r2SCAN gives AlRu2Sc2 in Immm, no. 71 (-0.8% biaxial strain in the (001) plane) a volume per atom of 17 Å3/atom.